Computed values

amorphous IZO (In:Zn = 74:26) by r2SCAN+rVV10 (remark: a learned potential made the glass; this method failed its lab check; its conductivities tend to be low) -> Allen-Feldman thermal conductivity at room temperature 0.793 W/m-K, 300 K thermal diffusivity 0.313 mm²/s